{"compound": "interstitial O near the interface of amorphous Al2O3 on amorphous In3GaZn2O8", "system": "1.4 Å into the amorphous Al2O3 from interface 2, bonded to 1 Al + 2 O at charge +2, bonded to 3 Al + 1 In at charge -2", "method": "HSE06", "remark": "one site in one model; the glass itself may hold the carrier; this method missed its lab check; includes rebonding", "vertical CTL (+1 → 0) referenced to the VBM of a-In3GaZn2O8 [eV]": 2.65, "reorganization energy in the final charge state, q = +1 → 0 [eV]": 2.48, "ΔQ = (Σ mi ΔR_i²)^½ between charge states +1 and 0 [amu^½ Å]": 9.9}